bare Co(0001) substrate, ordered monolayer of the phosphonic acid C6H6F9O3P (R-PO(OH)2 → RPO3H* + ½ H2, R = 1H,1H,2H,2H-perfluorohexyl), 2-molecule cell, 3.81 molecules/nm²; BEEF-vdW on rev-vdW-DF2 geometries (remark: not checked against measurements; uncertain by about 0.2 μB); change in the ferromagnetic slab's spin moment on coating: -0.1 μB per molecule
bare Ni(111), ordered monolayer of the thiol C12H23F3S (R-SH → RS* + ½ H2, R = 12,12,12-trifluorododecyl), 3.85 molecules per nm², 1 per cell; optB88-vdW on rev-vdW-DF2 geometries (remark: not checked against measurements; uncertain by about 0.2 μB); change in the ferromagnetic slab's spin moment on coating: -0.3 μB per molecule